First-principles data

When a Si dangling bond (backed by two Si and one O) near the interface of HfO2 on Si(001) (0.6 Å into the Si from interface 2, the lower (001) face of Si against HfO2, total charge 0, reaction: among the atoms of Si• + HF, a step that breaks Hf-F and O-Hf and forms Si-F) is calculated with RPBE + transition-state theory with a kT/h prefactor (remark: one path at one site in one model; a more direct path may be much lower; the reactants have a lower arrangement; not checked against measurements), the forward rate per second, log10, at T = 125 °C is 7.0 and the forward rate per second, log10, at T = 400 °C is 9.6.
When a dangling bond of N3≡Ga• type near the SiO2 interface with both polar faces of Al0.25Ga0.75N (0.6 Å into the Al0.25Ga0.75N from interface 1, the metal face, (0001), of Al0.25Ga0.75N against SiO2, total charge 0, reaction: among the atoms of Ga-Cl + H2O, a step that breaks Al-Cl and forms Al-O) is calculated with HISS + transition-state theory with a kT/h prefactor (remark: one path at one site in one model; a more direct path may be much lower; the reactants have a lower arrangement; not checked against measurements), the forward rate per second, log10, at T = 125 °C is 9.4 and the forward rate per second, log10, at T = 400 °C is 11.1.